formula & symmetry & system & functional & computed minimum direct energy gap [eV] \\
\hline
RbNa2TaSe4 & I-42m & - & HSE06 hybrid DFT & 2.911 \\
(100)-oriented CsBr$_{2}$ surface & I4/mmm, No. 139 & 12.2 Å film & sX-LDA & 2.224 \\
(110)-oriented monoclinic AlNbO$_{4}$ surface & - & 3.6 Å film & HSE06 hybrid DFT & 5.643 \\
LaTlI & P-3m1 & - & r2SCAN+rVV10+SOC & 0.618 \\
(010)-oriented Ba$_{2}$MgAl$_{2}$As$_{4}$ surface & C2/m, No. 12 & 4.0 Å film & HSE12 & 2.168 \\
(100)-oriented MgSbSe$_{2}$I surface & C2/m, No. 12 & 6.6 Å film & HSEsol & 1.548 \\
(11$\bar{2}$0)-oriented LuBiO$_{3}$ surface & R3c, No. 161 & 5.9 Å film & r2SCAN meta-GGA & 3.594 \\
(100)-oriented SiSn surface & C2, No. 5 & 13.2 Å film, hydrogen-capped & r2SCAN+rVV10 & 1.274 \\